First-principles data

[harmonic transition-state theory on RPBE//rev-vdW-DF2] reaction AlH(iPr-amd)* → AlH* + iPr-amd* on Cu(111), iPr-amd: N,N'-diisopropylacetamidinate (remark: DFT didn't follow the whole path): lg(k_fwd/s⁻¹) at 200 °C = -11.6, lg(k_fwd/s⁻¹) at 300 °C = -7.5, lg(k_fwd/s⁻¹) at 400 °C = -4.6, log10(k_rev/s⁻¹) at 300 °C, per site at unit coverages = 10.4
[PBE0-D3(BJ)] gaseous [BH2(NMe2)]2: B-H bond distance, center to ligand = 1.207 angstrom, B-N bond distance, center to ligand = 1.597 angstrom, partial charge on the central B from IAO population analysis = -0.10 e, QTAIM atomic charge q(B) at the central atom = 1.97 e, M···M distance (M = central atom) = 2.175 angstrom
[rev-vdW-DF2 on r2SCAN+rVV10 geometries] amorphous HfAl2O5, one He atom (remark: not checked against measurements; a learned potential made the glass): median percolation barrier for permeation through 5 glass cells, each measured from the free gas = 1.69 eV, 5-cell median of the bottleneck energy on the easiest diffusion path through the glass, relative to the most stable site = 1.35 eV
[r2SCAN+rVV10//rev-vdW-DF2] surface dissociation step CH3NH* + * → CH2NH* + H* on Al/Ir-terminated IrAl(110) (remark: the same calculation in rev-vdW-DF2 missed its lab check): energy barrier for the surface reaction from the adsorbed initial state = 0.53 eV
[r2SCAN] a-In–Ga–Zn–O with cation ratio In:Ga:Zn = 1:3:2, O atom (bonded to 1 In and 2 Ga at 1.88 to 2.17 Å), pristine structure from quench run 3 (remark: such values missed their lab check; a learned potential made the glass): ¹⁷O quadrupolar coupling constant C_Q = 3.15 MHz, quadrupolar asymmetry parameter ηQ = 0.80
[r2SCAN] beta-Ga2O3 (space group C2/m), C on O's site next to N on O's site, charge +3, on the O site with 3 Ga at 1.84 to 1.94 Å (remark: such values missed their lab check): initial-state O 1s core-level binding-energy shift relative to the perfect crystal (single atom 4.2 Å from the defect center, lower value of the 2 inequivalent sites at that distance) = 1.11 eV, initial-state chemical shift of the oxygen 1s binding energy, referenced to the perfect lattice, for the atom with the higher value of 2 distinct kinds lying 4.2 Å from the centre of the defect = 1.56 eV
[rev-vdW-DF2] Si-terminated PtSi(011) slab (axes b < a < c) carrying adsorbed SiI2CH3: shortest bond between an Si atom of the adsorbate and an Si atom of the surface = 2.35 angstrom, length of the C–H bond in the adsorbed state = 1.10 angstrom, length of the C–Si bond in the adsorbed state = 1.87 angstrom, longest intra-adsorbate Si-I bond length = 2.50 angstrom
[r2SCAN-D4//ωB97X-D3(BJ)] F⁻ formation from gaseous CH2FCN by electron-induced ion-pair dissociation, leaving CH2CN⁺, parent molecule: fluoroacetonitrile (remark: not checked against measurements): thermochemical threshold at 0 K = 11.10 eV
[LAK] InPt2Sc (space group Fm-3m, cubic), cell and coordinates from the r²SCAN meta-GGA (remark: the lattice has imaginary phonons at 295 K in one or more functionals): Fermi velocity averaged over the Fermi surface = 8.40 ×10⁵ m/s
[ωB97M-V//ωB97X-D3(BJ)] unimolecular decomposition of the free C2HF5 cation to F + CHF2CF2⁺, parent molecule: pentafluoroethane (remark: not checked against measurements): 0 K dissociation energy = 2.30 eV
[r2SCAN+rVV10 on rescaled r2SCAN geometries] NiSi (space group Pnma), interstitial H, another low site, H next to 2 Ni and 2 Si, 1.58 Å from the nearest ideal Ni site (remark: not checked against measurements): ZPE-uncorrected site energy measured from the r2SCAN-preferred hydrogen site (coordination of 3 Ni and 2 Si) = 0.26 eV
[r2SCAN+rVV10//rev-vdW-DF2] Ni(CH2CHCH2) on the Al-precovered (12.8 atoms nm⁻²), Al/Ni-terminated NiAl(110) surface, surface cell area 0.94 nm² (remark: the same calculation in rev-vdW-DF2 missed its lab check on clean surfaces; it binds differently on the clean surface): adsorption energy difference from the bare surface (positive if weaker) = -1.45 eV